Computed values

TlP2 (P2_1/c) by r2SCAN+rVV10 -> atomic volume 25.3 Å^3/atom